* (101) face of α-cristobalite (SiO2) bearing 4.9 single silanols (≡Si–OH) per square nanometre, reaction O-H* + SiI4 → O-SiI3* + HI (first ligand exchange), 1.63 nm² cell: r2SCAN+rVV10 (remark: charges from the smooth valence density) net charge on the reacting O atom from Bader analysis of the transition state -1.56 e, net charge on the reacting H atom from Bader analysis of the transition state 0.71 e, net charge on the reacting Si atom from Bader analysis of the transition state 1.86 e, net charge on the reacting I atom from Bader analysis of the transition state -0.45 e
* α-Al2O3 (R-3c), Ca on Al's site next to Ge on Al's site, charge 0: DFT-r2SCAN mean Bader charge on 3 O atoms at 1.6 Å from the defect centre -1.53 e, mean Bader charge on 3 O atoms at 2.8 Å from the defect centre -1.63 e, mean Bader charge on 2 Al atoms at 2.9 Å from the defect centre 2.52 e, mean Bader charge on 3 O atoms at 2.9 Å from the defect centre -1.55 e, mean Bader charge on 3 Al atoms at 3.0 Å from the defect centre 2.52 e, mean Bader charge on 2 O atoms at 4.6 Å from the defect centre -1.68 e